DFT results

Within WC, CaPbHgO₂Cl₂ (space group Cm) is found to have a formation energy from the elements of -1.7 eV per atom.
Sn₂HfF₈ (space group C2/m) (-0.75% biaxial strain in the (001) plane) was studied in HSE, where its computed direct gap E_g,dir equals 5.123 eV.
Within rev-vdW-DF2, CoFCl (space group P21/m) (spins parallel) is found to have a volume per atom of 16 A^3/atom.
Within MACE-MPA-0 (machine-learned potential), Zr₅N₄ (space group I4/m) is found to have a single-crystal elastic constant C44 of 107.5 GPa, a Poisson's ratio (Voigt–Reuss–Hill average) of 0.259, a polycrystalline P-wave velocity of 7.079 km/s, an aggregate shear-wave velocity V_S of 4.036 km/s and a Debye temperature from elastic constants of 559.3 K.
ScGa₂YN₄ (space group Pmm2) was studied in r²SCAN, where its volume per atom equals 14 A^3/atom.
YAg₂Si₂ (space group I4/mmm) was studied in r²SCAN, where its single-crystal elastic constant C33 equals 181.0 GPa, its single-crystal elastic constant C44 equals 70.10 GPa, its Poisson's ratio (Voigt–Reuss–Hill average) equals 0.273, its polycrystalline P-wave velocity equals 5.283 km/s, its aggregate shear-wave velocity V_S equals 2.951 km/s and its Debye temperature from elastic constants equals 370.7 K.
Within DFT-LDA, BaSrMg₂Si₂ (space group P4mm) (-2.4% uniaxial strain along [100]) is found to have a computed band-gap energy of 0.0 eV.
CuGaSiTe₄ (space group I4̄) was studied in GGA-PBEsol, where its lowest zone-center optical phonon frequency (negative if imaginary) equals 57.97 cm-1.